Calculated properties

vdW-DF-cx run on bromoform (CHBr3) (space group #173), under an applied pressure of 4 GPa finished: calculated band gap = 3.43 eV